Simulation summary

We ran ωB97X-D3(BJ) on gaseous IrCl(PF3)2 (name: chlorobis(trifluorophosphine)iridium) and found that its stockholder (Hirshfeld) charge on Ir is -0.06 e, its stockholder (Hirshfeld) charge on Cl is -0.20 e and its Hirshfeld charge on each trifluorophosphine ligand is 0.13 e. We ran ωB97X-D3(BJ) on gaseous IrO2Cl2⁺ (singlet, cation of: dichlorodioxoiridium) and found that its stockholder (Hirshfeld) charge on Ir is 0.85 e, its Hirshfeld net atomic charge on each oxygen is -0.05 e and its Hirshfeld net atomic charge on each chlorine is 0.13 e. We ran ωB97X-D3(BJ) on gaseous Ir(OMe) (name: methoxoiridium) and found that its stockholder (Hirshfeld) charge on Ir is 0.12 e, its q_Hirshfeld(OMe) is -0.12 e, its net Hirshfeld spin population at the Ir site is 1.81 and its Hirshfeld α − β electron population of the CH3O fragment is 0.19. When gaseous IrCp(C2H4)⁻ (doublet, anion of: (cyclopentadienyl)(ethylene)iridium) is calculated with ωB97X-D3(BJ), the stockholder (Hirshfeld) charge on Ir is -0.03 e, the total Hirshfeld charge of the cyclopentadienyl group is -0.50 e, the Hirshfeld charge on the C2H4 ligand is -0.47 e, the net Hirshfeld spin population at the Ir site is 0.75, the Hirshfeld spin density on the cyclopentadienyl ligand is 0.18 and the Hirshfeld spin population on the ethylene ligand is 0.07. When gaseous Ir(C5Me5) (name: (pentamethylcyclopentadienyl)iridium) is calculated with ωB97X-D3(BJ) (remark: a ground state's spin is unsure), the stockholder (Hirshfeld) charge on Ir is -0.03 e, the Hirshfeld charge on the pentamethylcyclopentadienyl ligand is 0.03 e, the net Hirshfeld spin population at the Ir site is 1.60 and the Hirshfeld spin population on the pentamethylcyclopentadienyl ligand is 0.40. We ran ωB97X-D3(BJ) on gaseous IrMe (name: methyliridium) and found that its stockholder (Hirshfeld) charge on Ir is 0.07 e, its methyl ligand Hirshfeld charge q(Me) is -0.07 e, its net Hirshfeld spin population at the Ir site is 1.96 and its integrated Hirshfeld spin density on the methyl group is 0.04. When gaseous IrO2F (name: fluorodioxoiridium) is calculated with ωB97X-D3(BJ), the stockholder (Hirshfeld) charge on Ir is 0.62 e, the Hirshfeld net atomic charge on each oxygen is -0.20 e and the stockholder (Hirshfeld) charge on F is -0.21 e. When gaseous IrFCl⁺ (quintet, cation of: chlorofluoroiridium) is calculated with ωB97X-D3(BJ), the stockholder (Hirshfeld) charge on Ir is 0.96 e, the stockholder (Hirshfeld) charge on F is -0.12 e, the stockholder (Hirshfeld) charge on Cl is 0.16 e, the net Hirshfeld spin population at the Ir site is 3.13, the net Hirshfeld spin population at the F site is 0.32 and the net Hirshfeld spin population at the Cl site is 0.56.